When Ga replacing Si (site 3 of 3) in SiO2 (space group C2, monoclinic) (on 1 of 8 sublattice sites) is calculated with r2SCAN, the cell spin magnetic moment is 1 μB and the maximum local spin moment is 0.185 μB.
When Zn substituting for Al in Cu2GaAlO4 (space group P-3m1) (under -1.2% of biaxial strain in the (0001) plane, 1 in 4) is calculated with PBEsol (remark: doubtful), the cell spin magnetic moment is 0.999 μB.
When a neutral Sb antisite on the In site (site 4 of 4) in In6SbAs4P (space group Cm, monoclinic) (calculated in a cell of 36 atoms) is calculated with PBE (remark: doubtful), the cell spin magnetic moment is 0.193 μB and the maximum local spin moment is 0.044 μB.
When a neutral P antisite on the Se site (4-fold site) in NaPSe2 (space group C2/m, monoclinic) (calculated in a cell of 32 atoms) is calculated with PBE, the cell spin magnetic moment is 0.999 μB and the maximum local spin moment is 0.153 μB.
We ran PBEsol+U on a neutral vacancy on the O sublattice (3-fold site) in YInV2O8 (space group I-4, tetragonal) (calculated in a cell of 24 atoms) and found that its cell spin magnetic moment is 2 μB and its maximum local spin moment is 1.114 μB.
We ran LDA on a neutral vacancy on the Mg sublattice in ordered Mg0.75Zn0.25O (space group Pm-3m, cubic) (calculated in a cell of 32 atoms) (remark: doubtful: the moment doesn't fit the electron count, so bands are partly filled on this k-mesh) and found that its cell spin magnetic moment is 0.844 μB and its maximum local spin moment is 0.064 μB.
When a neutral Cd vacancy in Cd3ZnS4 (space group P-43m) (32-atom cell) is calculated with PBE (remark: doubtful: the moment doesn't fit the electron count, so bands are partly filled on this k-mesh), the cell spin magnetic moment is 0.886 μB and the maximum local spin moment is 0.094 μB.
When Cu substituting for Zn (site 2 of 3) in 6H-ZnS (space group P63mc) (1 in 18) is calculated with PBEsol (remark: doubtful), the cell spin magnetic moment is 0.116 μB and the maximum local spin moment is 0.038 μB.
We ran PBE on Sb replacing S (site 1 of 2) in WSeS (space group P-6m2, hexagonal) (on 1 of 12 sublattice sites) (remark: doubtful) and found that its cell spin magnetic moment is 0.157 μB and its maximum local spin moment is 0.062 μB.
We ran PBEsol on a neutral P vacancy in GaPO4 (space group I-4) (30-atom cell) and found that its cell spin magnetic moment is 1 μB and its maximum local spin moment is 0.202 μB.
When a neutral vacancy on the Ga sublattice in InGa2Sb3 (space group Cm, monoclinic) (calculated in a cell of 30 atoms) is calculated with SCAN (remark: doubtful: the moment doesn't fit the electron count, so bands are partly filled on this k-mesh), the cell spin magnetic moment is 0.750 μB and the maximum local spin moment is 0.073 μB.
When Sb replacing S in BeCdSSe (space group R3m, rhombohedral) (on 1 of 7 sublattice sites) is calculated with LDA (remark: doubtful), the cell spin magnetic moment is 0.361 μB and the maximum local spin moment is 0.041 μB.